Simulation summary

Calculations on hole carriers in La4 N4 O1 Sr1 (I4/m) with r²SCAN + SOC (remark: The undoped crystal's own electrons and holes change the coefficient by 10 μV/K or more up to 10¹⁸ per cm³ at 600 K and up to 10¹⁹ at 900 K, and the second set's often at heavier doping and lower temperature too. Those values, of which some even have their sign reversed, hang on the gap, and on giving electrons and holes the same relaxation time. r2SCAN usually makes a gap too narrow. HSE06 gives these bands a gap of 1.31 eV) yield a Seebeck coefficient at 300 K and a carrier concentration of 1e+18 cm⁻³ of 658 uV/K, a Seebeck coefficient at 300 K and a carrier concentration of 1e+19 cm⁻³ of 460 uV/K, a Seebeck coefficient at 300 K and a carrier concentration of 1e+20 cm⁻³ of 262 uV/K and a Seebeck coefficient at 300 K and a carrier concentration of 1e+21 cm⁻³ of 73 uV/K.
Calculations on Cu1 S7 Sn1 Tb3 (P63) (600 K) with r2SCAN yield a κph of 0.65 W/m-K, an isotopically pure lattice thermal conductivity of 0.66 W/m-K, a lattice thermal conductivity including grain-boundary scattering (100 nm grains) of 0.58 W/m-K, a lattice heat diffusivity of 0.35 mm²/s, an isochoric heat capacity Cv of 1.89 MJ/(m³ K) and a heat-capacity-weighted anharmonic linewidth (% of frequency) of 5.9.
With r2SCAN, we obtain for omeiite (OsAs2) (Pnnm) a highest phonon frequency ω_max of 322 cm⁻¹, a mean vibrational frequency of 201 cm⁻¹, a Debye temperature θD from the average phonon frequency of 385 K, a largest phonon band gap of 0 cm⁻¹, a ZPE of 37.4 meV/atom and a cv at 298 K of 0.202 J/g·K.
With r²SCAN + SOC, we obtain for holes in Na2AgAs (Cmcm) (remark: The undoped crystal's own electrons and holes change the coefficient by 10 μV/K or more up to 10¹⁸ per cm³ at 900 K, and the second set's often at heavier doping and lower temperature too. Those values hang on the gap, and on giving electrons and holes the same relaxation time. r2SCAN usually makes a gap too narrow. HSE06 gives these bands a gap of 1.22 eV) a max. power factor/τ (T = 300 K) of 16 ×10¹⁰ W/(m K² s), a max. power factor/τ (T = 600 K) of 34 ×10¹⁰ W/(m K² s) and a max. power factor/τ (T = 900 K) of 55 ×10¹⁰ W/(m K² s).